First-principles data

DFT-PBE predicts that Pt<sub>2</sub>CsSe<sub>3</sub> in R-3m, rhombohedral has a magnetic moment per atom of 0.00 μB/atom.
DFT-r2SCAN predicts that MoCrMnO<sub>6</sub> in C2/m, monoclinic has a magnetic moment per atom of 0.00 μB/atom.